DFT results

| formula | case | theory | remark | result |
|---|---|---|---|---|
| dissociation step H₂(a) → 2 H(a) over Mo(110) with an adlayer of 4.5 N(CH₃)₂ per nm² | A = 1.12 nm² | RPBE//rev-vdW-DF2 | not checked against measurements; it may split as it lands | ΔE_r (each adsorbed species calculated separately) -1.08 eV |
| reaction CCHCH₂CO* + O* → CCHCHCO* + OH* on the Ru(0001) surface | - | optB88-vdW//rev-vdW-DF2 | not checked against measurements | ΔE_r (each adsorbed species calculated separately) 0.35 eV |
| AlH₂F* → AlHF* + H* on Al/Ni-terminated NiAl(110) | - | rev-vdW-DF2 | this method puts whole depositions too far uphill | ΔE_r (each adsorbed species calculated separately) -0.11 eV |
| reaction of adsorbed hfac with adsorbed HCOOH to give adsorbed Hhfac and adsorbed HCOO on Ir(211) | Hhfac: hexafluoroacetylacetone (enol), hfac: hexafluoroacetylacetonate | optB88-vdW//rev-vdW-DF2 | not checked against measurements | ΔE_r (each adsorbed species calculated separately) -0.79 eV |
| clean tungsten (110) surface | reaction PhCOOH → C7H5O2* + H* (by O-H scission; PhCOOH = benzoic acid), supercell area of 1.13 nm² | r2SCAN+rVV10 | not checked against measurements | ΔE_rxn (separated reactants → adsorbed products, surface annealed) -5.74 eV |
| scission of surface-bound Al(CH₃)₂ClF into surface-bound Al(CH₃)ClF and CH₃ on the Al/Rh termination of RhAl(110) | - | rev-vdW-DF2 | this method puts whole depositions too far uphill | ΔE_r (each adsorbed species calculated separately) -0.46 eV |
| amorphous HfO2 with 6.7 OH per nm² | reaction O-H* + Ru(tmm)(CO)3 → O-Ru(CO)3(tmm·H)* (Ru(tmm)(CO)3 = tricarbonyl(trimethylenemethane)ruthenium), 1.19 nm² cell | optB88-vdW//r2SCAN+rVV10 | not checked against measurements; one patch of a glass that a learned potential made | reaction energy to the adsorbed products, relative to the separated reactants -0.71 eV |
| reaction Ru(tmm)(CO)2* → Ru(CO)2* + tmm* on Al-terminated RuAl(100) | tmm: trimethylenemethane | rev-vdW-DF2 | this method puts whole depositions too far uphill; a bond is so stretched that an adsorbate may be little more than its pieces | ΔE_r (each adsorbed species calculated separately) -0.29 eV |
| OH-terminated amorphous SiO₂ (4.1 OH nm⁻²) | reaction O-H* + Ru(PhEt)(Et-chd) → O-Ru(PhEt)(Et-chd·H)* (Ru(PhEt)(Et-chd) = (1-ethyl-1,4-cyclohexadiene)(ethylbenzene)ruthenium) at a full inhibitor layer of (dimethylamino)trimethylsilane (bound by SiMe3(NMe2) + H* → SiC3H9* + C2H7N; 2.8 per nm²), supercell area of 1.45 nm² | optB88-vdW//r2SCAN+rVV10 | not checked against measurements; a spectator ligand has slipped on or left its metal; one patch of a glass that a learned potential made; the slab has a lower form | reaction energy to the adsorbed products, relative to the separated reactants 1.85 eV |
| Co(CO)₃(NO)* dissociation to Co(CO)₂(NO)* and CO* on Si-precovered, Si-terminated CoSi₂(111) (16.1 added atoms/nm²) | A = 1.12 nm² | rev-vdW-DF2 | this method puts whole depositions too far uphill | ΔE_r (each adsorbed species calculated separately) 0.62 eV |